Computed values

- tetragonal polymorph of HfO2 (P42/nmc) with cerium replacing 6.25% of the host cations, coherent with the (111) plane of the polar phase at -2% biaxial strain, in its own most stable orientation, one SQS supercell (Hf30Ce2O64): DFT-PBEsol (remark: the same calculation in r2SCAN+rVV10 missed its lab check; the tetragonal cell is distorted, and is tetragonal only on average) direction-averaged clamped-strain static permittivity 24.5, strain-clamped static relative permittivity normal to the film, c axis at about 55° to the normal 20.5, lowest principal low-frequency permittivity at constant strain, electronic plus ionic 17.1, intermediate principal static dielectric constant at constant strain 24.1, highest principal static relative permittivity at constant strain 32.1
- Y-doped, O-deficient Pca2_1 HfO2 with Y on 6.25% of cation sites and O vacancies on 1.56% (charge-compensating) plus 3.12% (uncompensated) of the O sites, zero pressure, one Hf30Y2O61 SQS: DFT-r2SCAN (remark: not checked against measurements; an electronic state is unsure) direction-averaged clamped-strain static permittivity 21.6, mean electronic dielectric constant 5.04, static k value along the long a-axis at fixed strain 19.4, clamped static relative permittivity along b 23.0, εc at fixed strain (static, polar axis) 22.5
- anatase cell of 8 TiO2 units with 4 Sc and 4 Sb occupying Ti positions, most stable configuration found, cell and ions fully relaxed, I-4m2 symmetry, ideal anatase axes (a ≤ b), single-domain response at fixed strain, T = 0 K: r²SCAN+rVV10 with PBEsol's Born charges and ε∞ (remark: this method missed its lab check) average static dielectric constant 9.89, static κ along the a axis 10.5, static κ along the b axis 10.5, static relative permittivity along the c axis 8.60
- tetragonal (P42/nmc) Hf0.5Zr0.5O2 co-doped with Gd on 12.5% and Ce on 6.25% of the cation sites, with compensating vacancies on 3.12% of the O sites, zero pressure, one Hf13Zr13Gd4Ce2O62 SQS: DFT-PBEsol (remark: the same calculation in r2SCAN+rVV10 missed its lab check; the tetragonal cell is distorted, and is tetragonal only on average; nearer to cubic than to tetragonal) direction-averaged clamped-strain static permittivity 29.6, lowest principal low-frequency permittivity at constant strain, electronic plus ionic 27.8, intermediate principal static dielectric constant at constant strain 29.0, highest principal static relative permittivity at constant strain 31.9
- polar orthorhombic HfO2 (space group 29) with a cation-site Sn fraction of 3.12%, zero pressure, one Hf31SnO64 SQS: DFT-PBEsol direction-averaged clamped-strain static permittivity 22.2, static k value along the long a-axis at fixed strain 19.8, clamped static relative permittivity along b 24.5, εc at fixed strain (static, polar axis) 22.4
- polar o-phase of HfO2 (Pca2₁), (111) thin film under 0% biaxial strain: DFT (LDA) (remark: not checked against measurements) direction-averaged clamped-strain static permittivity 21.1, κ along the surface normal of the film (static, fixed strain) 21.2, mean electronic dielectric constant 5.16, static k value along the long a-axis at fixed strain 19.0, clamped static relative permittivity along b 23.5, εc at fixed strain (static, polar axis) 20.8
- tetragonal polymorph of HfO2 (P42/nmc) with titanium replacing 6.25% of the host cations, coherent with the (111) plane of the polar phase at +3% biaxial strain, in its own most stable orientation, one SQS supercell (Hf30Ti2O64): DFT-PBEsol (remark: the same calculation in r2SCAN+rVV10 missed its lab check; the tetragonal cell is distorted, and is tetragonal only on average) direction-averaged clamped-strain static permittivity 38.9, strain-clamped static relative permittivity normal to the film, c axis at about 55° to the normal 27.6, lowest principal low-frequency permittivity at constant strain, electronic plus ionic 20.1, intermediate principal static dielectric constant at constant strain 34.9, highest principal static relative permittivity at constant strain 61.7
- Hf0.5Zr0.5O2 in the tetragonal P42/nmc structure with Eu replacing 6.25% of the cations, charge-balanced by vacancies on 1.56% of the O sites, zero pressure, one Hf15Zr15Eu2O63 SQS: DFT-PBEsol (remark: the same calculation in r2SCAN+rVV10 missed its lab check) direction-averaged clamped-strain static permittivity 45.2, lowest principal low-frequency permittivity at constant strain, electronic plus ionic 23.1, intermediate principal static dielectric constant at constant strain 46.5, highest principal static relative permittivity at constant strain 66.0
- tetragonal (P42/nmc) HfO2 with Y on 6.25% of the cation sites and compensating vacancies on 1.56% of the O sites, clamped to the polar phase's (111) plane at -2% biaxial strain, in its own lowest orientation, one quasi-random Hf30Y2O63 cell: DFT-PBEsol (remark: the same calculation in r2SCAN+rVV10 missed its lab check; the tetragonal cell is distorted, and is tetragonal only on average) direction-averaged clamped-strain static permittivity 30.4, strain-clamped static relative permittivity normal to the film, c axis at about 55° to the normal 27.7, lowest principal low-frequency permittivity at constant strain, electronic plus ionic 19.4, intermediate principal static dielectric constant at constant strain 32.1, highest principal static relative permittivity at constant strain 39.6
- Pca2₁ HfO2 with an uncompensated oxygen-vacancy concentration of 6.25% of the O sublattice, variable-cell relaxation to zero stress, Hf32O60 supercell: DFT-r2SCAN (remark: not checked against measurements) direction-averaged clamped-strain static permittivity 22.4, mean electronic dielectric constant 5.74, static k value along the long a-axis at fixed strain 20.9, clamped static relative permittivity along b 24.2, εc at fixed strain (static, polar axis) 22.2
- rutile modification of TiO2, (100) film strained 50% of the way to the lattice of SnO2, space group Pnn2, the ideal rutile cell's axes, single domain at 0 K and fixed strain: DFT (LDA) (remark: the same calculation in r2SCAN+rVV10 missed its lab check; the cell is polar, so this may be a frozen ferroelectric's response; undoped rutile TiO2 comes out much too soft) average static dielectric constant 103, static εr perpendicular to the film surface 93.7, static κ along the a axis 93.7, static κ along the b axis 132, static relative permittivity along the c axis 84.7
- perovskite-type SrTiO3 in which zirconium replaces 1 of the titanium atoms in 4 formula units, (001) film, +2% biaxial strain, space group P1, pseudocubic axes with a ≤ b, single domain, T = 0 K, constant strain: DFT-PBEsol (remark: the same calculation in r2SCAN+rVV10 missed its lab check; for one orientation of the dopants; the cell is polar, so this may be a frozen ferroelectric's response; omits the quantum motion that keeps real SrTiO3 non-polar) average static dielectric constant 62.1, static εr perpendicular to the film surface 67.7, static κ along the a axis 57.1, static κ along the b axis 61.6, static relative permittivity along the c axis 67.7